Calculated properties

gas-phase protolysis Rh(EtCp)(cod) + CH3OH → Rh(CH3O)(cod) + EtCpH, EtCpH: 1-ethylcyclopentadiene, cod: 1,5-cyclooctadiene by transition-state theory with Eckart tunneling on ωB97M-V//ωB97X-D3(BJ) (remark: this method missed its lab check on rates) -> log10 of the rate constant in cm³ molecule⁻¹ s⁻¹ (100 °C, high-pressure limit) -31.4, log10 of the rate constant in cm³ molecule⁻¹ s⁻¹ (200 °C, high-pressure limit) -27.5, log10 of the rate constant in cm³ molecule⁻¹ s⁻¹ (300 °C, high-pressure limit) -25.2, log10 of the rate constant in cm³ molecule⁻¹ s⁻¹ (400 °C, high-pressure limit) -23.6
GaP, defect pair of a Si substitutional on Ga and a Si substitutional on Ga (Si_{Ga}–Si_{Ga}), in its lowest form at each charge by r2SCAN meta-GGA (remark: not checked against measurements) -> relaxation volume (charge +1, Fermi level at the valence band top) -5.4 Å³, relaxation volume (charge +1, Fermi level at the conduction band bottom) -8.5 Å³, slope of the formation energy with tensile biaxial strain in the (001) plane (charge +1, Fermi level at the valence band top, minimum over orientations) -53 meV/%, slope of the formation energy with tensile biaxial strain in the (001) plane (charge +1, Fermi level at the valence band top, maximum over orientations) 77 meV/%, slope of the formation energy with tensile strain under uniaxial stress along [110] (charge +1, Fermi level at the valence band top, minimum over orientations) -91 meV/%, slope of the formation energy with tensile strain under uniaxial stress along [110] (charge +1, Fermi level at the valence band top, maximum over orientations) 39 meV/%